- LaLuAl2O6 (space group I-42m), at 3 GPa: SevenNet-0 (machine-learned potential) average volume per atom 10.4 Å³ per atom